Ba3CaRu2O9 [P-3m1, No. 164], neutral vacant Ca site (Va_Ca), Ca-rich by r²SCAN => unrelaxed defect formation energy 8.53 eV, change in total magnetization 0.0 μB
zinc rhodium oxide [Fd-3m, No. 227], neutral vacant O site (Va_O), O-rich by r²SCAN => unrelaxed defect formation energy 3.67 eV, change in total magnetization 0.0 μB
La3Ga4Al7 [C2/m, No. 12], neutral vacant Al site (Va_Al), site 4i at 0.33 0 0.97, Al-rich by r²SCAN => unrelaxed defect formation energy 0.75 eV
CaHfO3 [R-3], neutral O vacancy, O-rich by r²SCAN => unrelaxed defect formation energy 7.11 eV, change in total magnetization 0.0 μB
L10 NiCu [P4/mmm, No. 123], neutral vacant Cu site (Va_Cu), Cu-rich by r²SCAN => unrelaxed defect formation energy 1.67 eV, change in total magnetization 1 μB
CH3CsN2O [P212121, No. 19], neutral vacant H site (Va_H), site 4a at 0.16 0.23 0.44, H-rich by r²SCAN+rVV10 => unrelaxed defect formation energy 2.13 eV, change in total magnetization 1 μB
YCoGe [Pnma, No. 62], neutral vacant Ge site (Va_Ge), Ge-rich by r²SCAN => unrelaxed defect formation energy 3.90 eV, change in total magnetization 0.7 μB
Mg2Mn3ScS8 [C2/m, No. 12], neutral vacant Mg site (Va_Mg), Mg-rich by r²SCAN => unrelaxed defect formation energy 4.22 eV, change in total magnetization -1.1 μB